formula	space group	case	method	result
RbAgZrS₃	P2₁/m	-	r²SCAN+rVV10	crystal density 4.35 g/cm3; energy relative to competing phases -45 meV/atom; cohesion energy 4.59 eV atom⁻¹
Ta3MnFe8	R3m	(02-21) surface	DFT-r2SCAN	γ_surf 2.9 J/m^2